Computed values

dissociation of adsorbed CCHC(C)O into adsorbed CCHCC and O on Ru(10-11) | rev-vdW-DF2 (remark: this method missed its lab check) | forward activation barrier from the adsorbed reactant 1.14 eV